Computed values

Compound & Space group & System & Theory & Remark & E_form [eV/atom] & measured \\
\hline
2H-AlN & - & - & DFT-PBE & - & -1.4 & formation enthalpy = -76.5 kcal/mol (298 K) \\
AlAs3Ga5NP2 & Pm, No. 6 & - & SCAN & doubtful: it includes the strain energy of another functional's geometry & -0.3 & - \\
CuF8Rh & Imm2, No. 44 & - & SevenNet-l3i5 (machine-learned potential) & - & -1.3 & - \\
GeInO7ScSi & P1, No. 1 & - & DFT-PBE & - & -2.4 & - \\
Ge2MoTi & P-6m2, No. 187 & - & DFT-r2SCAN & doubtful: it includes the strain energy of another functional's geometry & -0.2 & - \\
CuInNi & P3m1, No. 156 & - & DFT (LDA) & - & -0.1 & - \\
Ba4Pb3S8Sn & P1, No. 1 & - & DFT-PBE & - & -1.3 & - \\
GaO3Sc & R3c, No. 161 & - & DFT-PBE & - & -2.7 & - \\
F2H2K2Mg & I4/mmm, No. 139 & - & DFT-PBE & doubtful: it includes the strain energy of another functional's geometry & -1.7 & - \\
tetradymite-type Bi2Se2Te & - & - & r²SCAN+rVV10 & doubtful: it includes the strain energy of another functional's geometry & -0.3 & formation enthalpy = -128 kJ/mol \\
Mo4W3 & C2/m, No. 12 & - & MACE-MPA-0 (machine-learned potential) & - & 0.0 & - \\
SSe3Sn2 & - & two-dimensional (2D) nanosheet & PET-MAD-S 1.6+D3(BJ) (machine-learned potential) & - & -0.4 & - \\